## As in place of one Al atom 2.2 Å below the Al/Rh-terminated RhAl(110) surface
BEEF-vdW on rescaled rev-vdW-DF2 geometries results
remark: the same calculation in rev-vdW-DF2 missed its lab check on pure metals
substitution energy E_sub with AsH3 gas minus 3/2 H2 as the As reservoir and solid Al as the Al reservoir: 1.40 eV
ΔE_seg (this site minus the equivalent site at 4.3 Å depth): -0.52 eV

## Si-terminated Mo3Si(110) with one Mo atom 1.5 Å below the surface replaced by O, O moves off-site on relaxation
BEEF-vdW on rescaled rev-vdW-DF2 geometries results
remark: the same calculation in rev-vdW-DF2 missed its lab check on pure metals; metastable, as the impurity lies lower away from the site
E_f(O_Mo) referenced to H2O(g) − H2(g) and solid Mo: 1.93 eV
ΔE_seg (this site minus the equivalent site at 4.1 Å depth): -1.07 eV